Calculated properties

Calculations on He_i diffusion in RhSi (Pnma) (via a kick-out step in which He replaces a lattice Si atom) with RPBE on rescaled r2SCAN geometries (remark: not checked against measurements) yield an Em along [010] (no ZPE) of 0.84 eV and a migration energy Em along [010] including r2SCAN ZPE of 0.78 eV.